{"formula": "Br4FrK3", "sg": "Cmmm, #65", "xc": "GGA-PBEsol", "Debye temperature derived from elastic moduli [K]": 138.2}
{"formula": "ZrIr2Cu", "sg": "P4/mmm", "xc": "GGA-PBEsol", "Debye temperature derived from elastic moduli [K]": 364.5}
{"formula": "Cd5PbSTe5", "sg": "R3, #146", "xc": "PET-OMAD-S (machine-learned potential)", "Debye temperature derived from elastic moduli [K]": 126.3}
{"formula": "BaSe5Y2Zn", "sg": "I4/mcm, #140", "xc": "GGA-PBEsol", "Debye temperature derived from elastic moduli [K]": 253.3}
{"formula": "ordered Hg0.2Mg0.8S0.2Te0.8", "sg": "R3m, #160", "xc": "GGA-PBEsol", "Debye temperature derived from elastic moduli [K]": 178.7}
{"formula": "CrCs2F5", "sg": "P4/mmm, #123", "xc": "MACE-MPA-0+D3(BJ) (machine-learned potential)", "Debye temperature derived from elastic moduli [K]": 196.4}
{"formula": "CaMg2PAs", "sg": "P3m1", "xc": "GGA-PBEsol", "Debye temperature derived from elastic moduli [K]": 436.4}
{"formula": "BiCo2GaNb2", "sg": "I-42d, #122", "xc": "GGA-PBEsol", "Debye temperature derived from elastic moduli [K]": 376.6}
{"formula": "IrSrZn", "sg": "P-6m2, #187", "xc": "HSE", "Debye temperature derived from elastic moduli [K]": 214.8}
{"formula": "IrPtSi2", "sg": "Pmc21, #26", "xc": "GGA-PBEsol", "Debye temperature derived from elastic moduli [K]": 386.9}
{"formula": "LiSbSe2", "sg": "R-3m", "xc": "GGA-PBEsol", "Debye temperature derived from elastic moduli [K]": 261.7}
{"formula": "ordered In0.2Al0.8Sb0.8As0.2", "sg": "Cm, #8", "xc": "PET-MAD-S 1.6+D3(BJ) (machine-learned potential)", "Debye temperature derived from elastic moduli [K]": 267.9}
{"formula": "NiSi3TiZr", "sg": "Amm2, #38", "xc": "GGA-PBEsol", "Debye temperature derived from elastic moduli [K]": 433.5}
{"formula": "CdS5Sr4", "sg": "I4/mmm, #139", "xc": "GGA-PBEsol", "Debye temperature derived from elastic moduli [K]": 319.7}
{"formula": "Ag2F7NaTi", "sg": "Cm, #8", "xc": "GGA-PBEsol", "Debye temperature derived from elastic moduli [K]": 241.5}
{"formula": "RhSc3S6", "sg": "R-3", "xc": "GGA-PBEsol", "Debye temperature derived from elastic moduli [K]": 435.4}